1. initially bare GaAs(110), after adsorbing 1.5 Cl per nm², 1.35 nm² cell: r²SCAN+rVV10 (remark: from a provisional projection) pre-modification mean ICOHP of the back bonds to Ga that survive, at surface As that becomes bonded to 1 added Cl -5.25 eV, average As-Ga back-bond ICOHP after surface modification (unbroken bonds, surface As with 1 added Cl) -4.68 eV
2. clean (10-10) surface of GaN following HF adsorption to a coverage of 9.1 molecules/nm², 0.99 nm² cell: r²SCAN+rVV10 (remark: a rebuilt layer, which a real surface needn't reach; from a provisional projection) pre-modification mean ICOHP of the back bonds to Ga that survive, at surface N that becomes bonded to 1 added H -7.05 eV, average N-Ga back-bond ICOHP after surface modification (unbroken bonds, surface N with 1 added H) -5.72 eV